DFT results

VASP (r²SCAN) predicts that GaP:Mg (N_Mg = 1×10¹⁵ cm⁻³, ε = +0.5%) (remark: the next with an even envelope) has a next-level splitting of 28.9 meV. DFT-r2SCAN gives ReRh6Ir4 [C2/m] a net spin moment of 0.00 μB per atom. DFT-r2SCAN gives AcN [Fm-3m] a net spin moment of 0.00 μB per atom. r²SCAN+rVV10 gives the PbI2 (0001) surface [P-3m1] an ionization potential (semilocal DFT) of 6.16 eV and an electron affinity (semilocal DFT) of 3.70 eV. DFT-r2SCAN gives Cu3Ga2Al3 [R3m] a calculated density of 5.69 g/cm3, a cohesive energy of the solid of 3.68 eV/atom and a DOS at EF of 0.20 per eV per atom. DFT-r2SCAN predicts that TiAs2O7 [C2] has a calculated minimum direct band gap of 3.57 eV. B3LYP-D3(BJ) energies with OrbMol vibrations in transition-state theory gives (CH3)3Si–N(CC(F)(F)F)CC(F)(F)F at T = 100 °C a log10 of the oxide selectivity of 8.52. r²SCAN+rVV10 predicts that LiCuTe [P6_3mc] has a calculated density of 5.92 g/cm3 and a cohesive energy of the solid of 3.34 eV/atom.